DFT results

L12-ordered CuAu3(311), t_film = 6.0 Å by HSE06 (remark: doubtful) -> N(E) within ~0.2 eV of E_F 0.286 states/eV per atom
Co4NiVS8 [R3m], neutral S vacancy (next to 4 Co), 28-atom cell, from the pure elements by PBEsol -> formation enthalpy 2.91 eV
Ba2As(100) [I4/mmm], t_film = 4.9 Å by HSEsol -> WF 2.19 eV
Mn2ScYCSi2(010) [Cm], t_film = 5.5 Å by optB88-vdW -> N(E) within ~0.2 eV of E_F 0.822 states/eV per atom, spin polarization P close to the Fermi level 1.40 %, maximum site-projected spin moment 2.624 Bohr magnetons
TiRuO3 [R-3], neutral Ti-on-Ru antisite, 40-atom cell, from the pure elements by PET-OMat-S (machine-learned potential) -> formation enthalpy -5.35 eV
Ti3MgN [R-3m], hafnium substitutional on titanium, site fraction 1/21 by r2SCAN -> length of lattice vector a 5.940 Å, lattice parameter c 7.260 Å, doped-site bond distance d_avg, averaged over the 2 nearest neighbours 2.196 Å, per-atom volume change ΔV/V_0 1.039 %
Zn4HgSTe4 [F222] by HSE06 -> strong-absorption edge at α = 10 × 10⁴ cm⁻¹ 2.357 eV, optical reflectance for 589 nm light 27.48 %, RI at 589 nm 3.168, extinction coefficient at 589 nm 0.322, RI at 193 nm 1.972, extinction coefficient at 193 nm 2.211
silver tetracyanoborate (AgBC4N4) [P-43m], bromine substitutional on nitrogen, site fraction 1/16 by HISS -> calculated energy gap between occupied and unoccupied states 3.261 eV
Cu3Fr3As2 [R-3m], sulfur substitutional on arsenic, site fraction 1/8 by r²SCAN+D3(BJ) (remark: doubtful) -> energy of substitution -0.42 eV
Bi3TeS2 [P-3m1], selenium substitutional on sulfur (6-fold site), site fraction 1/12 by SCAN+rVV10 -> energy of substitution 0.12 eV
Mn2Ge(001) [I4/mmm], t_film = 6.1 Å by PET-OMat-S (machine-learned potential) -> surface energy 0.82 J/m²
TaCrB4 [P6/mmm], (11-20) surface, 9.2 Å film by r2SCAN (remark: doubtful: it includes the strain energy of another functional's geometry) -> surface energy 3.03 J/m²
Zn2SbNi3O8 [R-3m], gold substitutional on zinc, site fraction 1/4 by OFR2 (remark: not the ground state; doubtful: it includes the strain energy of another functional's geometry) -> energy of substitution 4.19 eV
LuScTa2O8 [P2] by PBEsol -> shear sound speed (polycrystalline) 2.784 km/s, Debye temperature from elastic constants 405.8 K
Y2NiAl4Si2 [I4/mmm] by PET-OMat-S (machine-learned potential) -> elastic constant C44 52.47 GPa, isotropic Poisson ratio (VRH) 0.249, v_L (polycrystal) 6.387 km/s, shear sound speed (polycrystalline) 3.693 km/s, Debye temperature from elastic constants 465.2 K
BiAu3Ca2 [P6/mmm], titanium substitutional on calcium (next to 12 Au and 2 Ca), site fraction 1/12 by PBEsol (remark: doubtful) -> N(E) within ~0.4 eV of E_F 0.380 states/eV per atom, net spin magnetisation per cell 0.483 Bohr magnetons
A15 trimolybdenum silicide, niobium substitutional on silicon, 25% Nb-doped by HSE06 -> N(E) within ~0.4 eV of E_F 0.431 states/eV per atom
MgMoF5 [C2/c], neutral Mg-on-Mo antisite, 28-atom cell, from the pure elements by r2SCAN (remark: not the ground state) -> formation enthalpy -4.16 eV
HfGa2Cd3O8 [Cm] by GW (G0W0@r²SCAN) -> calculated widest DOS gap near the Fermi level E_F 2.537 eV, calculated energy gap between occupied and unoccupied states 2.537 eV
211 MAX phase AlNb2C, tin substitutional on aluminum, 25% Sn-doped by MS-PBEl -> N(E) within ~0.4 eV of E_F 0.406 states/eV per atom
Cu11CaSi [P-1], neutral copper vacancy (next to 1 Ca, 12 Cu and 1 Si), supercell of 26 atoms by LDA -> N(E) within ~0.4 eV of E_F 0.321 states/eV per atom
copper(II) selenate (CuSeO4) [C2/c], tellurium substitutional on selenium, site fraction 1/6 by r2SCAN -> length of lattice vector a 7.937 Å, b-axis length 5.782 Å, lattice parameter c 7.717 Å, doped-site bond distance d_avg, averaged over the 4 nearest neighbours 1.827 Å, per-atom volume change ΔV/V_0 2.710 %
Cu2AuPd2 [Cmcm] by SevenNet-0 (machine-learned potential) -> enthalpy of formation -0.11 eV atom⁻¹
GaCoFeHf [F-43m], tin substitutional on gallium, site fraction 1/8 by PBEsol -> N(E) within ~0.4 eV of E_F 0.560 states/eV per atom
GaIn6P5As2 [Cm], antimony substitutional on arsenic (site 1 of 2), site fraction 1/6 by PBEsol -> energy of substitution 0.56 eV
BiPdMg4, (001) slab, ≈10-Å-thick layer with the outermost Mg substituted by Zn, indices in the ordered crystal's lattice basis by HSE06 -> calculated energy band gap 0.00 eV
Be17Zr2 [R-3m] by r2SCAN -> length of lattice vector a 7.512 Å, lattice parameter c 10.97 Å [measured: a = 7.548, c = 10.997 Å (Th2Zn17 type)]
Y2MgS3(10-10) [P-3m1], t_film = 9.8 Å by PET-OMAD-S (machine-learned potential) -> surface energy 1.26 J/m²
orthorhombic perovskite sodium iron trifluoride(001), t_film = 8.1 Å by HISS -> VBM depth below vacuum 6.31 eV
BiSrCsBr6 [P312] by PBEsol -> min. optical phonon freq. at Γ (imag. as negative) 12.23 cm^-1
Al2Cu3Pt2(11-20) [R3m], t_film = 6.9 Å by BEEF-vdW -> WF 4.82 eV
Sn3Pd2Y3(10-10) [P-62m], t_film = 13.1 Å by r2SCAN -> WF 3.61 eV